Calculated properties

Crystal, Symmetry, System, Method, Result
MgSi0.75Ge0.25N2, Pna21, random alloy, DFT (r2SCAN), mean nearest-neighbor Si–N bond distance 1.75 Å; mean nearest-neighbor Ge–N bond distance 1.85 Å
Zr2Si0.75Rh0.25, I4/mcm, substitutionally disordered alloy, DFT (r2SCAN), mean nearest-neighbor Zr–Si bond distance 2.82 Å; mean nearest-neighbor Zr–Rh bond distance 2.83 Å; average Si–Si nearest-neighbor distance 2.68 Å; mean nearest-neighbor Si–Rh bond distance 2.68 Å; average Rh–Rh nearest-neighbor distance 2.64 Å